Simulation summary

compound; space group; functional; remark; net magnetization [μ_B/atom]
TmTh2Pt2AgSn3; Imm2; r²SCAN+rVV10; 4f moments left out; 0.0
La3SiO; Pnma; r2SCAN; the magnetic order is undecided; 0.2
Ba3Dy2Ag2O5Te2; Cmcm; r²SCAN+rVV10; 4f moments left out; 0.0
Se5S; P2/c; r2SCAN; -; 0.0
sodium lutetium tin nitride NaLu6Sn2N9; P-31m; r²SCAN+rVV10; -; 0.0
ZrSnO4; P2/c; HSE06; -; 0.0
magnesium zirconium selenide MgZrSe2; P6_3/mmc; HSE06; -; 0.0
Hf2BN; R-3m; r2SCAN; -; 0.0
indium tantalum selenide InTaSe2; P6_3/mmc; r2SCAN; -; 0.0
lanthanum scandium oxide LaScO3; P4_2mc; r2SCAN; -; 0.0
scandium molybdenum carbide ScMo2C3; P6_3/mmc; r2SCAN; -; 0.0
barium niobium oxide BaNb2O6; Cm; r2SCAN; -; 0.0
thallium nickel oxide TlNi2O4; Fd-3m; r2SCAN; the magnetic order is undecided; 0.0
AlGe; Pbca; r2SCAN; -; 0.0
Sc6Fe16Ga7Ge; Fm-3m; r2SCAN; -; 1.4
Co3TiO8; P21/c; r2SCAN; the magnetic order is undecided; 0.2
ordered Hg0.25Cd0.75Te; P-43m; r²SCAN+rVV10; -; 0.0
intermetallic InPb2Bi; P4/mmm; r²SCAN+rVV10; -; 0.0
Bi2O(SeO3)2; P4_2/ncm; r²SCAN+rVV10; -; 0.0
cesium bismuth oxide CsBiO3; Pm-3m; r2SCAN; the magnetic order is undecided; 0.0
ZrNbCuSi2As2; P4/nmm; r2SCAN; -; 0.0
bismuth copper selenide BiCuSe2; R-3m; r²SCANh; -; 0.0
strontium nickel arsenide SrNi2As4; I4/mmm; r2SCAN; -; 0.0
platinum hafnium oxide Pt2Hf3O10; C2/m; r²SCAN0; -; 0.0
KBa2CoO4(O2); Ibam; r²SCAN+U; -; 0.0
columbite-type NiV2O6; -; r²SCAN+U; the magnetic order is undecided; 0.2
Al2TiO5; C2/m; r2SCAN; -; 0.0
Y2ZnO2; I4/mmm; r2SCAN; -; 0.0
Cs2MgCdAu2Te4; C222; r²SCANh; -; 0.0
lithium copper tantalum selenide Li2CuTaSe4; P-42m; r2SCAN; -; 0.0
Al5C3N; P6_3/mmc; r²SCAN+rVV10; -; 0.0
fluorite-type PtSn2; -; r2SCAN; -; 0.0